C (carbon) (space group #227), Rh_C defect, charge 0, spin 1/2, about C3v symmetry, nucleus: C with 4 C at 1.49 to 1.56 Å and 1 Rh at 2.49 Å, 1.49 Å from the atom with the most spin, mean of 3 alike; hybrid DFT (HSE06); A(¹³C) principal value (smallest in magnitude) -15.8 MHz; middle principal component of the carbon-13 HFC tensor (ordered by magnitude) -17.3 MHz; largest-magnitude principal component of the carbon-13 HFC tensor -18.4 MHz; core contribution to A_iso(¹³C) 2.44 MHz